Calculated properties

formula  system  method  remark  standard reduction potential on the SHE scale [V]
aqueous half-reaction [Cu(C2H8N2)(H2O)3]²⁺ + e⁻ ⇌ [Cu(C2H8N2)(H2O)]⁺ + 2 H2O  ligand, in any protonation state: ethylenediamine  ωB97M-V/SMD//B3LYP-D4 with no outer waters and a literature proton hydration energy  this method missed its lab check; the method's mean absolute error on like measurements is 0.49 V  0.37
aqueous half-reaction [Co(H3SiO4)(H2O)5]²⁺ + e⁻ ⇌ [Co(H3SiO4)(H2O)5]⁺  ligand, in any protonation state: silicate  r²SCAN-D4/SMD//B3LYP-D4 with 12 explicit outer waters  the method's mean absolute error on like measurements is 0.30 V  1.00
aqueous half-reaction [RuO(H2O)5]²⁺ + e⁻ ⇌ [Ru(OH)2(H2O)4]⁺  -  LC-ωPBE-D3(BJ)/SMD//B3LYP-D4 with no outer waters and a literature proton hydration energy  the same calculation in ωB97M-V/SMD missed its lab check; the method's mean absolute error on like measurements is 0.44 V  1.14
aqueous half-reaction [VOCl2(OH)(H2O)2] + H⁺ + e⁻ ⇌ [VOCl2(H2O)3]  -  PBE0-D3(BJ)/SMD//B3LYP-D4 with 12 explicit outer waters  the method's mean absolute error on like measurements is 0.19 V; a species may have a lower form  1.35
aqueous [FeCl2(H2O)4]⁺/[FeCl2(H2O)4] redox couple  -  ωB97M-V/SMD//B3LYP-D4 with 12 explicit outer waters  the method's mean absolute error on like measurements is 0.19 V  1.14
the aqueous half-reaction [SnF2(OH)3(H2O)]⁻ + 2 H⁺ + 2 e⁻ ⇌ [SnF2(OH)]⁻ + 3 H2O  -  DLPNO-CCSD(T)/CBS//B3LYP-D4 plus ωB97M-V/SMD solvation with no outer waters  the same calculation in ωB97M-V/SMD missed its lab check; the method's mean absolute error on like measurements is 0.29 V  0.27
aqueous half-reaction [MoOF(OH)4]²⁻ + H⁺ + e⁻ ⇌ [MoF(OH)5]²⁻  -  r²SCAN-D4/SMD//B3LYP-D4 with no outer waters  the same calculation in ωB97M-V/SMD missed its lab check; the method's mean absolute error on like measurements is 0.26 V  -0.67
aqueous half-reaction [MoO3F(H2O)]⁻ + H⁺ + e⁻ ⇌ [MoOF(OH)3]⁻  -  ωB97M-V/C-PCM//B3LYP-D4 with no outer waters  the same calculation in ωB97M-V/SMD missed its lab check  0.33
aqueous [Co(C2H6O7P2)(H2O)4]⁺/[Co(C2H6O7P2)(H2O)4] redox couple  ligand, in any protonation state: 1-hydroxyethane-1,1-diphosphonate  r²SCAN-D4/SMD//B3LYP-D4 with 12 explicit outer waters  the method's mean absolute error on like measurements is 0.30 V  1.15
aqueous half-reaction [MoO2(OH)2(H2O)] + H⁺ + e⁻ ⇌ [MoO(OH)3(H2O)]  -  LC-ωPBE-D3(BJ)/SMD//B3LYP-D4 with no outer waters  the same calculation in ωB97M-V/SMD missed its lab check; the method's mean absolute error on like measurements is 0.44 V  0.28
aqueous half-reaction [Co(H2O)6]³⁺ + e⁻ ⇌ [Co(H2O)6]²⁺  -  PBE0-D3(BJ)/SMD//B3LYP-D4 with 12 explicit outer waters  the method's mean absolute error on like measurements is 0.19 V  2.07
aqueous half-reaction [Ru(OH)3(H2O)3] + H⁺ + e⁻ ⇌ [Ru(OH)2(H2O)4]  -  ωB97M-V/SMD//B3LYP-D4 with no outer waters  this method missed its lab check; the method's mean absolute error on like measurements is 0.49 V  -0.26
aqueous half-reaction [MoO2F(OH)(H2O)2] + H⁺ + e⁻ ⇌ [MoOF(OH)2(H2O)2]  -  ωB97M-V/SMD//B3LYP-D4 with no outer waters  this method missed its lab check; the method's mean absolute error on like measurements is 0.49 V  0.22
2-electron reduction of aqueous [SnCl2(OH)3(H2O)]⁻ to [SnCl2(OH)]⁻ with uptake of 2 H⁺ and loss of 3 H2O  -  ωB97M-V/SMD//B3LYP-D4 with 12 explicit outer waters  the method's mean absolute error on like measurements is 0.19 V  0.15
aqueous half-reaction [VOF3(H2O)2] + e⁻ ⇌ [VOF3(H2O)]⁻ + H2O  -  PBE0-D3(BJ)/SMD//B3LYP-D4 with no outer waters and a literature proton hydration energy  the same calculation in ωB97M-V/SMD missed its lab check; the method's mean absolute error on like measurements is 0.38 V  1.02
aqueous half-reaction [IrCl5(H2O)]⁻ + e⁻ ⇌ [IrCl5(H2O)]²⁻  -  r²SCAN-D4/SMD//B3LYP-D4 with no outer waters and a literature proton hydration energy  the same calculation in ωB97M-V/SMD missed its lab check; the method's mean absolute error on like measurements is 0.26 V  0.54